First-principles data

TaO2(110) with a TaS3(10-1) overlayer was studied in r2SCAN+rVV10, where its interface separation energy equals 0.72 J m⁻² and its minimum distance across the interface d_min equals 2.36 Å.